DFT results

bare CoSi2(111), ending in a Si-Co-Si trilayer, ordered monolayer of the carboxylic acid C7H6O2 (R-COOH → RCOO* + ½ H2, R = phenyl); BEEF-vdW on rev-vdW-DF2 geometries (remark: not checked against measurements; a small difference, which magnifies errors); ΔE_rxn per additional molecule for a coverage change from 3.28 to 4.10 nm⁻² (exothermic if negative): -2.7 eV
clean (10-10) facet of GaN, ordered monolayer of the phosphonic acid C11H23O3P (R-PO(OH)2 → RPO3H* + H*, R = undec-10-enyl, H* on a surface anion); BEEF-vdW on rev-vdW-DF2 geometries (remark: not checked against measurements; a small difference, which magnifies errors; at one density or more, protons moved, so the layer isn't quite the equation's product); ΔE_rxn per additional molecule for a coverage change from 2.43 to 3.04 nm⁻² (exothermic if negative): -5.6 eV; ΔE_rxn per additional molecule for a coverage change from 3.04 to 4.06 nm⁻² (exothermic if negative): -2.3 eV
bare β-Mo2N(001), ordered monolayer of the thiol C8H18S (R-SH → RS* + ½ H2, R = octyl); rev-vdW-DF2 (remark: not checked against measurements; r2SCAN+rVV10's magnetism here may be an artefact; the uncoated surface has a lower, rebuilt form; a small difference, which magnifies errors); ΔE_rxn per additional molecule for a coverage change from 3.69 to 5.54 nm⁻² (exothermic if negative): -2.2 eV
clean (100) facet of TiC, ordered monolayer of the thiol C12H26S (R-SH → RS* + ½ H2, R = dodecyl); optB88-vdW on rev-vdW-DF2 geometries (remark: not checked against measurements; a small difference, which magnifies errors); ΔE_rxn per additional molecule for a coverage change from 3.57 to 4.29 nm⁻² (exothermic if negative): -1.3 eV; ΔE_rxn per additional molecule for a coverage change from 4.29 to 5.36 nm⁻² (exothermic if negative): -1.6 eV
hydroxylated rutile SnO2(110), with 4.7 terminal OH and 4.7 bridging OH per nm², ordered monolayer of the aminosilane C16H37NSi (O-H* + R-SiMe2(NMe2) → O-SiMe2R* + HNMe2, R = dodecyl); BEEF-vdW on rev-vdW-DF2 geometries (remark: not checked against measurements; sensitive to the slab's thickness; a small difference, which magnifies errors); ΔE_rxn per additional molecule for a coverage change from 2.33 to 3.11 nm⁻² (exothermic if negative): 1.0 eV
clean Ir(111), ordered monolayer of the carboxylic acid C7H5F9O2 (R-COOH → RCOO* + ½ H2, R = 1H,1H,2H,2H-perfluorohexyl); BEEF-vdW on rev-vdW-DF2 geometries (remark: not checked against measurements; a thicker slab probably binds a little more strongly; a small difference, which magnifies errors); ΔE_rxn per additional molecule for a coverage change from 2.24 to 2.62 nm⁻² (exothermic if negative): -1.1 eV; ΔE_rxn per additional molecule for a coverage change from 2.62 to 3.14 nm⁻² (exothermic if negative): -1.0 eV
clean Mo(110), ordered monolayer of the phosphonic acid C11H26NO3P (R-PO(OH)2 → RPO3H* + ½ H2, R = 11-aminoundecyl); r2SCAN+rVV10 on rev-vdW-DF2 geometries (remark: not checked against measurements; a small difference, which magnifies errors); ΔE_rxn per additional molecule for a coverage change from 3.58 to 4.09 nm⁻² (exothermic if negative): -4.3 eV; ΔE_rxn per additional molecule for a coverage change from 4.09 to 4.77 nm⁻² (exothermic if negative): -5.1 eV
bare tetragonal SrTiO3(001), SrO-ended, ordered monolayer of the sulfonic acid C18H38O3S (R-SO3H → RSO3* + H*, R = octadecyl, H* on a surface anion); BEEF-vdW on rev-vdW-DF2 geometries (remark: not checked against measurements; a small difference, which magnifies errors); ΔE_rxn per additional molecule for a coverage change from 2.20 to 3.30 nm⁻² (exothermic if negative): -3.5 eV; ΔE_rxn per additional molecule for a coverage change from 3.30 to 4.95 nm⁻² (exothermic if negative): -2.2 eV
bare Ta(110), ordered monolayer of the amine C18H39N (R-NH2 → RNH2*, R = octadecyl); r2SCAN+rVV10 on rev-vdW-DF2 geometries (remark: not checked against measurements; a small difference, which magnifies errors); ΔE_rxn per additional molecule for a coverage change from 3.72 to 4.35 nm⁻² (exothermic if negative): -0.9 eV; ΔE_rxn per additional molecule for a coverage change from 4.35 to 5.21 nm⁻² (exothermic if negative): -2.8 eV
clean Au(111), ordered monolayer of the amine C12H27N (R-NH2 → RNH2*, R = dodecyl); rev-vdW-DF2 (remark: not checked against measurements; without the herringbone reconstruction; a small difference, which magnifies errors; at one density or more, not every molecule is bonded to the surface); ΔE_rxn per additional molecule for a coverage change from 4.58 to 5.49 nm⁻² (exothermic if negative): -2.3 eV
bare θ-TaN(0001), ending in Ta, ordered monolayer of the amine C4H11N (R-NH2 → RNH2*, R = butyl); optB88-vdW on rev-vdW-DF2 geometries (remark: not checked against measurements; the uncoated surface has a lower, rebuilt form; a small difference, which magnifies errors); ΔE_rxn per additional molecule for a coverage change from 3.84 to 4.48 nm⁻² (exothermic if negative): -1.4 eV; ΔE_rxn per additional molecule for a coverage change from 4.48 to 5.38 nm⁻² (exothermic if negative): -1.0 eV
unpassivated (110) face of rutile-structured TiO2, ordered monolayer of the carboxylic acid C13H23F3O2 (R-COOH → RCOO* + H*, R = 12,12,12-trifluorododecyl, H* on a surface anion); BEEF-vdW on rev-vdW-DF2 geometries (remark: not checked against measurements; sensitive to the slab's thickness; a small difference, which magnifies errors); ΔE_rxn per additional molecule for a coverage change from 2.61 to 3.49 nm⁻² (exothermic if negative): -1.9 eV
clean (100) facet of MgO, ordered monolayer of the carboxylic acid C5H10O2 (R-COOH → RCOO* + H*, R = butyl, H* on a surface anion); optB88-vdW on rev-vdW-DF2 geometries (remark: not checked against measurements; a small difference, which magnifies errors); ΔE_rxn per additional molecule for a coverage change from 3.25 to 3.79 nm⁻² (exothermic if negative): -1.7 eV; ΔE_rxn per additional molecule for a coverage change from 3.79 to 4.55 nm⁻² (exothermic if negative): -2.5 eV
clean (111) facet of Cu2O, ordered monolayer of the carboxylic acid C8H8O2 (R-COOH → RCOO* + H*, R = benzyl, H* on a surface anion); r2SCAN+rVV10 on rev-vdW-DF2 geometries (remark: not checked against measurements; a non-stoichiometric surface may be more stable; a small difference, which magnifies errors; at one density or more, not every molecule is bonded to the surface; at one density or more, protons moved, so the layer isn't quite the equation's product; at one density or more, includes a rearrangement of the surface); ΔE_rxn per additional molecule for a coverage change from 3.23 to 4.84 nm⁻² (exothermic if negative): -1.4 eV
bare Pd(111), ordered monolayer of the carboxylic acid C7H6O2 (R-COOH → RCOO* + ½ H2, R = phenyl); optB88-vdW on rev-vdW-DF2 geometries (remark: not checked against measurements; r2SCAN+rVV10's magnetism here may be an artefact; a small difference, which magnifies errors; at one density or more, without spin, though the layer may be magnetic); ΔE_rxn per additional molecule for a coverage change from 4.36 to 5.09 nm⁻² (exothermic if negative): -1.2 eV
clean (10-10) facet of AlN, ordered monolayer of the phosphonic acid C4H11O3P (R-PO(OH)2 → RPO3H* + H*, R = butyl, H* on a surface anion); optB88-vdW on rev-vdW-DF2 geometries (remark: not checked against measurements; a small difference, which magnifies errors; at one density or more, protons moved, so the layer isn't quite the equation's product); ΔE_rxn per additional molecule for a coverage change from 2.59 to 3.24 nm⁻² (exothermic if negative): -7.2 eV
clean Ni(111), ordered monolayer of the phosphonic acid C8H19O3P (R-PO(OH)2 → RPO3* + H2, R = octyl); optB88-vdW on rev-vdW-DF2 geometries (remark: not checked against measurements; a small difference, which magnifies errors); ΔE_rxn per additional molecule for a coverage change from 3.21 to 3.85 nm⁻² (exothermic if negative): 0.5 eV; ΔE_rxn per additional molecule for a coverage change from 3.85 to 4.81 nm⁻² (exothermic if negative): -3.1 eV
bare Pt(111), ordered monolayer of the phosphonic acid C11H23O3P (R-PO(OH)2 → RPO3H* + ½ H2, R = undec-10-enyl); rev-vdW-DF2 (remark: not checked against measurements; a small difference, which magnifies errors); ΔE_rxn per additional molecule for a coverage change from 3.75 to 4.28 nm⁻² (exothermic if negative): -1.4 eV
clean Al(111), ordered monolayer of the amine C4H11N (R-NH2 → RNH2*, R = butyl); rev-vdW-DF2 (remark: not checked against measurements; a thicker slab binds a little more weakly; a small difference, which magnifies errors); ΔE_rxn per additional molecule for a coverage change from 3.63 to 4.15 nm⁻² (exothermic if negative): -0.4 eV; ΔE_rxn per additional molecule for a coverage change from 4.15 to 4.84 nm⁻² (exothermic if negative): -0.8 eV
clean (110) facet of RuO2, ordered monolayer of the carboxylic acid C7H6O2 (R-COOH → RCOO* + H*, R = phenyl, H* on a surface anion); r2SCAN+rVV10 on rev-vdW-DF2 geometries (remark: not checked against measurements; r2SCAN+rVV10's magnetism here may be an artefact; a small difference, which magnifies errors; at one density or more, not every molecule is bonded to the surface; at one density or more, protons moved, so the layer isn't quite the equation's product; at one density or more, without spin, though the layer may be magnetic); ΔE_rxn per additional molecule for a coverage change from 3.40 to 5.10 nm⁻² (exothermic if negative): -1.3 eV
Si(110) with a full monolayer of atomic H in atop positions, ordered monolayer of the alkyne C14H26 (Si-H* + R-C≡CH → Si-CH=CHR*, R = dodecyl); r2SCAN+rVV10 on rev-vdW-DF2 geometries (remark: not checked against measurements; a small difference, which magnifies errors); ΔE_rxn per additional molecule for a coverage change from 3.19 to 4.79 nm⁻² (exothermic if negative): -2.9 eV
pristine m-ZrO2(001), ordered monolayer of the sulfonic acid C10H5F17O3S (R-SO3H → RSO3* + H*, R = 1H,1H,2H,2H-perfluorodecyl, H* on a surface anion); r2SCAN+rVV10 on rev-vdW-DF2 geometries (remark: not checked against measurements; the surface may rebuild to a lower form; a small difference, which magnifies errors; at one density or more, includes a rearrangement of the surface); ΔE_rxn per additional molecule for a coverage change from 1.86 to 2.48 nm⁻² (exothermic if negative): -3.6 eV; ΔE_rxn per additional molecule for a coverage change from 2.48 to 3.73 nm⁻² (exothermic if negative): -3.8 eV
clean (110) facet of RuAl, ordered monolayer of the thiol C12H26S (R-SH → RS* + ½ H2, R = dodecyl); optB88-vdW on rev-vdW-DF2 geometries (remark: not checked against measurements; r2SCAN+rVV10's magnetism here may be an artefact; a small difference, which magnifies errors); ΔE_rxn per additional molecule for a coverage change from 3.19 to 3.99 nm⁻² (exothermic if negative): -4.2 eV; ΔE_rxn per additional molecule for a coverage change from 3.99 to 5.32 nm⁻² (exothermic if negative): -2.8 eV
bare WC(0001), ending in W, ordered monolayer of the phosphonic acid C18H39O3P (R-PO(OH)2 → RPO3H* + ½ H2, R = octadecyl); rev-vdW-DF2 (remark: not checked against measurements; a small difference, which magnifies errors); ΔE_rxn per additional molecule for a coverage change from 3.42 to 3.90 nm⁻² (exothermic if negative): -4.6 eV; ΔE_rxn per additional molecule for a coverage change from 3.90 to 4.55 nm⁻² (exothermic if negative): -6.0 eV
bare Ru(0001), ordered monolayer of the phosphonic acid C18H39O3P (R-PO(OH)2 → RPO3* + H2, R = octadecyl); optB88-vdW on rev-vdW-DF2 geometries (remark: not checked against measurements; a small difference, which magnifies errors); ΔE_rxn per additional molecule for a coverage change from 3.17 to 3.97 nm⁻² (exothermic if negative): -4.7 eV; ΔE_rxn per additional molecule for a coverage change from 3.97 to 4.54 nm⁻² (exothermic if negative): -4.3 eV
clean Ag(111), ordered monolayer of the thiol C11H25NS (R-SH → RS* + ½ H2, R = 11-aminoundecyl); BEEF-vdW on rev-vdW-DF2 geometries (remark: not checked against measurements; without the metal adatoms that real thiolates bind; a small difference, which magnifies errors); ΔE_rxn per additional molecule for a coverage change from 3.97 to 4.63 nm⁻² (exothermic if negative): -1.3 eV; ΔE_rxn per additional molecule for a coverage change from 4.63 to 5.56 nm⁻² (exothermic if negative): -0.8 eV
α-quartz SiO2(0001) with a surface concentration of geminal silanols of 9.7 × 10¹⁴ cm⁻², ordered monolayer of the aminosilane C10H12F5NSi (O-H* + R-SiMe2(NMe2) → O-SiMe2R* + HNMe2, R = pentafluorophenyl); rev-vdW-DF2 (remark: not checked against measurements; a small difference, which magnifies errors); ΔE_rxn per additional molecule for a coverage change from 1.95 to 2.44 nm⁻² (exothermic if negative): 0.4 eV
bare TiN(100), ordered monolayer of the carboxylic acid C8H8O2 (R-COOH → RCOO* + ½ H2, R = benzyl); BEEF-vdW on rev-vdW-DF2 geometries (remark: not checked against measurements; a small difference, which magnifies errors); ΔE_rxn per additional molecule for a coverage change from 3.20 to 3.74 nm⁻² (exothermic if negative): -2.1 eV; ΔE_rxn per additional molecule for a coverage change from 3.74 to 4.48 nm⁻² (exothermic if negative): -2.0 eV
clean Re(0001), ordered monolayer of the carboxylic acid C11H5F17O2 (R-COOH → RCOO* + ½ H2, R = 1H,1H,2H,2H-perfluorodecyl); optB88-vdW on rev-vdW-DF2 geometries (remark: not checked against measurements; a small difference, which magnifies errors); ΔE_rxn per additional molecule for a coverage change from 2.54 to 3.05 nm⁻² (exothermic if negative): -3.1 eV; ΔE_rxn per additional molecule for a coverage change from 3.05 to 3.81 nm⁻² (exothermic if negative): -2.7 eV
bare β-Ga2O3(010), ordered monolayer of the carboxylic acid C7H6O2 (R-COOH → RCOO* + H*, R = phenyl, H* on a surface anion); r2SCAN+rVV10 on rev-vdW-DF2 geometries (remark: not checked against measurements; the uncoated surface has a lower, rebuilt form; a small difference, which magnifies errors); ΔE_rxn per additional molecule for a coverage change from 1.46 to 2.91 nm⁻² (exothermic if negative): -2.8 eV; ΔE_rxn per additional molecule for a coverage change from 2.91 to 4.37 nm⁻² (exothermic if negative): -2.6 eV
clean Cu(111), ordered monolayer of the phosphonic acid C10H6F17O3P (R-PO(OH)2 → RPO3H* + ½ H2, R = 1H,1H,2H,2H-perfluorodecyl); rev-vdW-DF2 (remark: not checked against measurements; a small difference, which magnifies errors); ΔE_rxn per additional molecule for a coverage change from 2.60 to 3.04 nm⁻² (exothermic if negative): -3.8 eV
clean Co(0001), ordered monolayer of the phosphonic acid C18H39O3P (R-PO(OH)2 → RPO3H* + ½ H2, R = octadecyl); rev-vdW-DF2 (remark: not checked against measurements; a small difference, which magnifies errors); ΔE_rxn per additional molecule for a coverage change from 3.17 to 3.81 nm⁻² (exothermic if negative): -2.7 eV; ΔE_rxn per additional molecule for a coverage change from 3.81 to 4.76 nm⁻² (exothermic if negative): -3.6 eV